DFT results

Formula  Symmetry  Theory  Remark  Result
MoNi<sub>3</sub>  P6<sub>3</sub>/mmc, no. 194  GGA-PBEsol  without LO-TO splitting  maximum zone-center phonon frequency (no LO-TO splitting) 275 cm^-1
Mg<sub>2</sub>PdAu<sub>6</sub>  C2/m, no. 12  rev-vdW-DF2  doubtful: it includes the strain energy of another functional's geometry  heat of formation -0.38 eV atom⁻¹